Calculated properties

Q: What does r2SCAN+rVV10 shifted to the HSE06 gap give for Bi2Se2Cl7 in P4/n?
A: The long-wavelength refractive index is 2.40, the optical dielectric constant is 5.75, the n(589 nm) is 2.87, the optical anisotropy Δn in the long-wavelength limit is 0.406, the double refraction for 589 nm light is 0.897 and the energy at which direct absorption first reaches 1 per micrometre is 2.25 eV.

Task: estimate the r2SCAN+rVV10 shifted to the HSE06 gap result for monoclinic Ag2CdGeTe3Se in Cm, monoclinic.
Answer: long-wavelength refractive index 3.24, optical dielectric constant 10.5, n(589 nm) 2.94, optical anisotropy Δn in the long-wavelength limit 0.182, double refraction for 589 nm light 0.261 and energy at which direct absorption first reaches 1 per micrometre 0.66 eV

Task: estimate the r2SCAN shifted to the HSE06 gap result for orthorhombic magnesium neptunium oxide (MgNpO4) in Cmmm, orthorhombic.
Answer: long-wavelength refractive index 2.12, optical dielectric constant 4.48, n(589 nm) 2.18, optical anisotropy Δn in the long-wavelength limit 0.336, double refraction for 589 nm light 0.385 and V-number 23

Q: What does r2SCAN shifted to the HSE06 gap give for HgZn3(CO3)4 in R32?
A: The long-wavelength refractive index is 1.80, the optical dielectric constant is 3.24, the n(589 nm) is 1.83, the optical anisotropy Δn in the long-wavelength limit is 0.211, the double refraction for 589 nm light is 0.226 and the V-number is 41.

Q: What does r2SCAN shifted to the HSE06 gap give for LiTl3F6 in Fm-3m?
A: The long-wavelength refractive index is 1.82, the optical dielectric constant is 3.29, the n(589 nm) is 1.86, the V-number is 27, the energy at which direct absorption first reaches 1 per micrometre is 4.31 eV and the calculated absorption onset energy minus bandgap is 0.01 eV.

Task: estimate the r2SCAN shifted to the HSE06 gap result for monoclinic sodium scandium neptunium sulfide (Na2Sc2NpS6) in C2/m, monoclinic.
Answer: long-wavelength refractive index 2.25, optical dielectric constant 5.05, n(589 nm) 2.36, optical anisotropy Δn in the long-wavelength limit 0.214, double refraction for 589 nm light 0.264 and V-number 15

Task: estimate the r2SCAN+rVV10 shifted to the HSE06 gap result for C12H8O4 in P-1.
Answer: long-wavelength refractive index 1.80, optical dielectric constant 3.25, n(589 nm) 1.89, optical anisotropy Δn in the long-wavelength limit 0.513, double refraction for 589 nm light 0.628 and V-number 11

Task: estimate the r2SCAN+rVV10 shifted to the HSE06 gap result for monoclinic potassium strontium neptunium chloride (K2SrNpCl8) in P2/m, monoclinic.
Answer: long-wavelength refractive index 1.77, optical dielectric constant 3.14, n(589 nm) 1.83, optical anisotropy Δn in the long-wavelength limit 0.045, double refraction for 589 nm light 0.066 and energy at which direct absorption first reaches 1 per micrometre 2.64 eV

Q: What does r2SCAN+U shifted to the HSE06 gap give for triclinic lithium magnesium iron fluoride (Li2MgFeF6) in P1, triclinic?
A: The long-wavelength refractive index is 1.44, the optical dielectric constant is 2.06, the n(589 nm) is 1.44, the optical anisotropy Δn in the long-wavelength limit is 0.003, the double refraction for 589 nm light is 0.003 and the V-number is 92.

Q: What does r2SCAN+rVV10 shifted to the HSE06 gap give for monoclinic InBrF2 in C2/m, monoclinic?
A: The long-wavelength refractive index is 1.71, the optical dielectric constant is 2.92, the n(589 nm) is 1.74, the optical anisotropy Δn in the long-wavelength limit is 0.187, the double refraction for 589 nm light is 0.212 and the V-number is 33.

Q: What does r2SCAN+rVV10 shifted to the HSE06 gap give for trigonal cesium calcium magnesium chloride (Cs3CaMg2Cl9) in P-3m1, trigonal?
A: The long-wavelength refractive index is 1.71, the optical dielectric constant is 2.93, the n(589 nm) is 1.73, the optical anisotropy Δn in the long-wavelength limit is 0.000, the double refraction for 589 nm light is 0.000 and the V-number is 49.

Task: estimate the r2SCAN shifted to the HSE06 gap result for orthorhombic potassium rhodium neptunium sulfide (KRhNpS3) in Cmcm, orthorhombic.
Answer: long-wavelength refractive index 3.99, optical dielectric constant 15.9, n(589 nm) 2.58, optical anisotropy Δn in the long-wavelength limit 2.524, double refraction for 589 nm light 0.802 and energy at which direct absorption first reaches 1 per micrometre 1.16 eV

Task: estimate the r2SCAN+rVV10 shifted to the HSE06 gap result for monoclinic indium sulfide (InS) in C2/m, monoclinic.
Answer: long-wavelength refractive index 2.87, optical dielectric constant 8.27, n(589 nm) 3.29, optical anisotropy Δn in the long-wavelength limit 0.380, double refraction for 589 nm light 0.718 and energy at which direct absorption first reaches 1 per micrometre 2.29 eV

Q: What does r2SCAN+rVV10 shifted to the HSE06 gap give for monoclinic Zn3AsI3 in Pm, monoclinic?
A: The long-wavelength refractive index is 2.37, the optical dielectric constant is 5.64, the n(589 nm) is 2.54, the optical anisotropy Δn in the long-wavelength limit is 0.011, the double refraction for 589 nm light is 0.031 and the energy at which direct absorption first reaches 1 per micrometre is 2.66 eV.

Task: estimate the r2SCAN+U shifted to the HSE06 gap result for hexagonal zinc chromium oxide (Zn2Cr3O8) in P6_3mc, hexagonal.
Answer: long-wavelength refractive index 2.58, optical dielectric constant 6.67, n(589 nm) 3.45, optical anisotropy Δn in the long-wavelength limit 0.452, double refraction for 589 nm light 1.201 and energy at which direct absorption first reaches 1 per micrometre 1.97 eV

Q: What does r2SCAN+rVV10 shifted to the HSE06 gap give for triclinic C15H15F3N4O2 in P-1, triclinic?
A: The long-wavelength refractive index is 1.77, the optical dielectric constant is 3.15, the n(589 nm) is 1.86, the optical anisotropy Δn in the long-wavelength limit is 0.519, the double refraction for 589 nm light is 0.670 and the V-number is 10.

Q: What does r2SCAN shifted to the HSE06 gap give for triclinic titanium tin oxide (TiSn4O10) in P-1, triclinic?
A: The long-wavelength refractive index is 2.03, the optical dielectric constant is 4.13, the n(589 nm) is 2.08, the optical anisotropy Δn in the long-wavelength limit is 0.125, the double refraction for 589 nm light is 0.131 and the V-number is 27.

Task: estimate the r2SCAN+U+rVV10 shifted to the HSE06 gap result for monoclinic calcium cobalt manganese oxide (CaCo2Mn4O12) in C2, monoclinic.
Answer: long-wavelength refractive index 2.31, optical dielectric constant 5.36, n(589 nm) 2.43, optical anisotropy Δn in the long-wavelength limit 0.367, double refraction for 589 nm light 0.423 and V-number 15

Q: What does r2SCAN shifted to the HSE06 gap give for In3GaF6 in Fmmm?
A: The long-wavelength refractive index is 2.17, the optical dielectric constant is 4.73, the n(589 nm) is 2.65, the optical anisotropy Δn in the long-wavelength limit is 0.552, the double refraction for 589 nm light is 1.417 and the energy at which direct absorption first reaches 1 per micrometre is 1.85 eV.

Q: What does r2SCAN shifted to the HSE06 gap give for tetragonal cesium mercury fluoride (Cs2HgF4) in I4/mmm, tetragonal?
A: The long-wavelength refractive index is 1.59, the optical dielectric constant is 2.53, the n(589 nm) is 1.61, the optical anisotropy Δn in the long-wavelength limit is 0.003, the double refraction for 589 nm light is 0.001 and the V-number is 44.

Task: estimate the r2SCAN shifted to the HSE06 gap result for orthorhombic RbPO3 in Cmcm, orthorhombic.
Answer: long-wavelength refractive index 1.48, optical dielectric constant 2.20, n(589 nm) 1.49, optical anisotropy Δn in the long-wavelength limit 0.026, double refraction for 589 nm light 0.027 and V-number 79

Task: estimate the r2SCAN shifted to the HSE06 gap result for RbBaScSi3O9 in P21/c.
Answer: long-wavelength refractive index 1.68, optical dielectric constant 2.82, n(589 nm) 1.69, optical anisotropy Δn in the long-wavelength limit 0.017, double refraction for 589 nm light 0.018 and V-number 61

Q: What does r2SCAN+rVV10 shifted to the HSE06 gap give for monoclinic mercury cadmium telluride (HgCd2Te3) in Cc, monoclinic?
A: The long-wavelength refractive index is 2.92, the optical dielectric constant is 8.54, the n(589 nm) is 3.26, the optical anisotropy Δn in the long-wavelength limit is 0.010, the double refraction for 589 nm light is 0.044 and the energy at which direct absorption first reaches 1 per micrometre is 1.05 eV.

Q: What does r2SCAN shifted to the HSE06 gap give for tetragonal ordered NaMgSb0.5P0.5 in P4mm, tetragonal?
A: The long-wavelength refractive index is 2.72, the optical dielectric constant is 7.41, the n(589 nm) is 3.14, the optical anisotropy Δn in the long-wavelength limit is 0.044, the double refraction for 589 nm light is 0.103 and the energy at which direct absorption first reaches 1 per micrometre is 2.05 eV.